Simulation summary

Q: What does HSE06 give for Ta1 Zn3 (space group P4/mmm)?
A: The theoretical E_gap is 0.0 eV.